First-principles data

According to r2SCAN molecular dynamics, the recoil ejection of SiH from the surface of 4H-SiC(0001):H, one H per outermost Si atom (kick 25° from the outward normal at a random open azimuth to the group SiH as a whole, which has 3 Si-C bonds to the surface and whose Si lies 1.49 Å below the highest atom, 0.98 nm² cell at 0 K, one trajectory after a recoil of 14.91 eV) has a kinetic energy of SiH along the surface normal at t = 83.75 fs of 0.95 eV and a kinetic energy of SiH along the surface normal at t = 103.76 fs of 0.87 eV.